With r2SCAN+rVV10, we obtain for W3Nb3HfLuO20 (space group Cmm2, No. 35) a magnetization M of 0.00 μ_B/atom.